Simulation summary

Compound; Symmetry; Functional; Remark; Energy of mixing from NaCl and NaI in the Fm-3m structure [meV/atom]
Na₂ICl; P4/mmm, tetragonal; PET-OMAD-S (machine-learned potential); doubtful: the cell and its end members may not have kept one structure; 58.41